First-principles data

- Mg1 O8 Sn3 Zn1 [Cm], neutral oxygen vacancy defect (site 3 of 6), 26-atom cell, chemical potentials of the pure elements: WC (remark: doubtful: it includes the strain energy of another functional's geometry) formation energy 3.50 eV
- Mo1 N3 Ta2(10-11) surface [P-62m], film thickness 9.7 Å: r²SCAN work function 3.99 eV
- β-MoSi$_2$ [P6$_2$22], arsenic dopant on a molybdenum site, 1-in-9 replacement: MS-PBEl calculated gap between filled and empty levels 0.000 eV
- Cd4 S4 Se1 Zn1 [P1]: PET-MAD-S 1.6 (machine-learned potential) formation energy -0.85 eV/atom
- As1 Ca2 N1 Zn1 [P2$_1$/m]: r²SCAN volume 19.7 Å³/atom
- Ga1 Sb3 Te4 Y8 [R-3m], neutral gallium-on-antimony antisite defect, 32-atom cell, chemical potentials of the pure elements: LDA (remark: doubtful: it includes the strain energy of another functional's geometry) formation energy 1.67 eV
- InGa7P2As6 [Cm], Bi substituting for As (site 3 of 6), 1 in 12: r²SCAN substitution energy 1.29 eV
- NaInO2 [R-3m]: OFR2 volume 12.3 Å³/atom
- Ac1 O1 P1 Zn1(100) surface [P4/nmm], film thickness 6.1 Å: HSE06 surface energy 0.97 J/m2
- Rb2NiSb2, (100) film, about 7 Å thick (on the ordered crystal's own axes): HSE12 calculated smallest direct gap 1.897 eV
- Ag2ZnAlTe4 [I-4], Sn substituting for Al, 1 in 4: rMS-RPBEl (remark: doubtful: it includes the strain energy of another functional's geometry) substitution energy 0.33 eV
- O1 Se2 V1 Y1 [C2/m], neutral yttrium vacancy defect, periodic cell with 30 atoms: HSE06 density of states within about 0.4 eV of the Fermi level 0.129 states/eV per atom, spin polarisation near the Fermi level 41.48 %, net spin moment of the cell 9.926 μB, largest spin moment on one atom 1.907 μB
- Nb2 Ru1 [I4/mmm], neutral niobium vacancy defect, 27-atom simulation cell, Ru-rich chemical potentials: HSE06 (remark: doubtful: it includes the strain energy of another functional's geometry) formation energy 1.83 eV
- Nb7 Rh6(10-11) surface [R-3m], film thickness 8.9 Å: PBEsol surface energy 2.77 J/m2
- CaRhSi [P4/nmm], Ni substituting for Si, 1 in 8: PBEsol substitution energy 2.01 eV
- L12 Au$_3$Cu, bismuth dopant on a gold site, 1-in-24 replacement: SG4 substitution energy 0.79 eV
- Ba1 O4 W1 [C2/c], arsenic dopant on a tungsten site, 1-in-4 replacement: PBEsol calculated widest gap near the Fermi level 4.469 eV, calculated gap between filled and empty levels 0.000 eV
- As4 Ca2 Ni3 Pd1 [P-4m2], neutral nickel vacancy defect (4-fold site), periodic cell with 30 atoms: r²SCAN density of states within about 0.4 eV of the Fermi level 0.498 states/eV per atom
- Ag3MnP2O8 [P-1], neutral O interstitial, 42-atom cell: N12 (remark: doubtful) calculated widest gap near the Fermi level 0.574 eV
- Ge1 Ni3 Pd2 Si3 [Amm2], neutral nickel vacancy defect (site 2 of 2), 36-atom cell, chemical potentials of the pure elements: HSE06 (remark: doubtful: it includes the strain energy of another functional's geometry) formation energy 1.42 eV
- In4 Ir1 Sc5 [P4/mmm]: MACE-MPA-0 (machine-learned potential) volume 21.5 Å³/atom
- La3 N6 Ta2 [I4/mmm]: HSE06 calculated band gap 0.00 eV
- CrVO4-type AlPO$_4$, neutral oxygen vacancy defect (3-fold site), 48-atom cell, chemical potentials of the pure elements: r2SCAN+D4 formation energy 5.90 eV
- LiAlSi2O6 [C2/c], (001) surface, 9.8 Å film: HISS electron affinity 2.05 eV
- NaAgF2 [R-3m], (100) surface, 13.6 Å film: LDA electron affinity 4.32 eV
- As3 Bi1 P1 Sc5 [Imm2]: r²SCAN density 5.324 g/cm³, mean distance to the nearest neighbour 2.715 Å, lattice constant a 3.890 Å, lattice constant b 5.594 Å, lattice constant c 19.76 Å, mean distance from Bi to its 6 nearest neighbours 2.904 Å
- ScMo2Al4 [I4/mmm]: PET-OMAD-S (machine-learned potential) elastic constant C44 72.85 GPa, Poisson's ratio (Hill average) 0.237, longitudinal speed of sound in a polycrystal 6.942 km/s, transverse speed of sound in a polycrystal 4.075 km/s, elastic Debye temperature 530.5 K
- C40 TaGe$_2$, nickel dopant on a germanium site (site 2 of 2), with 5.56% nickel: r²SCAN lattice constant a 4.941 Å, lattice constant c 6.769 Å, mean distance from the doped site to its 10 nearest neighbours 2.702 Å, change in volume per atom -0.875 %
- As1 Hf1 Ni4 P3 Ti1 Zr1 [Pm]: r²SCAN (remark: doubtful: the average over energy may be far from the value at the Fermi level itself, and can even change the other way) density of states within about 0.4 eV of the Fermi level 0.339 states/eV per atom
- Bi1 Hf1 Ti1 [Pnma]: HSE06 (remark: doubtful: it includes the strain energy of another functional's geometry) formation energy -0.24 eV/atom
- Au1 Pt1 Ti1(110) surface [I4mm], film thickness 11.8 Å: rVV10 work function 5.00 eV
- C1 Ti1 [P6$_3$/mmc]: PBEsol density of states within about 0.4 eV of the Fermi level 0.254 states/eV per atom